Computed values

Crystal  Space group  Case  Functional  Remark  Result
BaSrZn2Sn2  P-3m1, #164  -  DFT-PBEsol  doubtful  c-axis Drude plasma frequency 0.824 eV; ρλ along the c-axis 209.7 10⁻¹⁶ Ω m²
Ta3ZrN4  P-6m2, #187  -  DFT-PBEsol  -  volume per atom 10.9 Å^3/atom
Al2TaNbO8  Imm2, #44  -  DFT (LDA)  doubtful: it includes the strain energy of another functional's geometry  ΔH_mix relative to AlNbO4 (I41md) and AlTaO4 (I41md) 0.169 meV per atom
Ca2LaYZn2  Pm, #6  -  DFT-r2SCAN  -  volume per atom 29.6 Å^3/atom
ordered Ga0.5Al0.5N  Pmmn, #59  at 4 gigapascals  DFT-r2SCAN  -  minimum optical phonon frequency ω_min at the Γ point (imaginary modes negative) 167.7 cm-1; mean phonon thermal conductivity κ_ph at a temperature of 300 K 23.23 W/m·K; orientation-averaged phonon thermal conductivity at 300 K for isotopically pure material 23.41 W/m·K
BeSe2  Pa-3, #205  -  DFT-r2SCAN  -  volume per atom 17.4 Å^3/atom
CsInSe2  C2/c, #15  -  PBEsol+D3(BJ)  -  volume per atom 32.9 Å^3/atom
YCo2Ag  P4/mmm, #123  -  DFT (LDA)  -  formation energy per atom 0.11 eV/atom
Cu2CdSiSeTe3  Cm  -3% uniaxial strain along [100], other dimensions held  DFT-PBEsol  -  minimum optical phonon frequency ω_min at the Γ point (imaginary modes negative) 37.87 cm-1
ordered Ge3.5Si1.5C2  R3m, #160  -  DFT-PBEsol  without LO-TO splitting  highest phonon wavenumber at q = 0 (without LO–TO splitting) 891 cm-1
Hf2NbCN2  I4/mmm  -  SCAN  -  DOS near E_F (about ±0.2 eV) 0.267 states/eV per atom
Al3P2As  P3m1, #156  -  PET-OMat-S (machine-learned potential)  -  minimum optical phonon frequency ω_min at the Γ point (imaginary modes negative) 74.93 cm-1; mean phonon thermal conductivity κ_ph at a temperature of 300 K 47.29 W/m·K; lattice thermal conductivity perpendicular to the c axis at 300 K 54.33 W/m·K; c-axis κ_lat at 300 K 33.19 W/m·K; orientation-averaged phonon thermal conductivity at 300 K for isotopically pure material 47.29 W/m·K
Zn3Hg3Se2S4  Cm, #8  -  PET-MAD-S 1.6 (machine-learned potential)  -  formation energy per atom -0.58 eV/atom
Ti2Au3  C2/m, #12  -  EAM (force field)  -  minimum optical phonon frequency ω_min at the Γ point (imaginary modes negative) 74.68 cm-1
V6CN2  P-31m, #162  lattice fixed to that of Ta6CN2  WC  -  calculated band gap 0.00 eV
HfTiCu4Al2  P-6m2  -  r2SCAN+SOC  -  formation energy per atom -0.32 eV/atom